Calculated properties

[DFT-r2SCAN] AlCa₃Ga₃ [C2/m, monoclinic], (201̄) surface plane: workfunction = 2.83 eV
[DFT-r2SCAN] Co₄Mn₃Sn [I4/mmm, tetragonal], (112) surface plane: workfunction = 4.04 eV
[DFT-r2SCAN] γ-N₃Nb₄, (100) surface plane: workfunction = 3.10 eV
[DFT-r2SCAN] Mo3Al8 [C2/m], (113) surface: workfunction = 4.42 eV
[DFT-r2SCAN] Fe₂Ni₅ [C2/c, monoclinic], (010) surface plane: workfunction = 4.66 eV
[DFT-r2SCAN] Mo₃NZn₂ [P4₁32, cubic], (110) surface plane: workfunction = 4.40 eV
[DFT-PBEsol] Al₅ScTi₂ [P4/mmm, tetragonal], (112) surface plane: workfunction = 4.21 eV
[r2SCAN+rVV10] In₈Se [I4/mmm, tetragonal], (301) surface plane: workfunction = 4.24 eV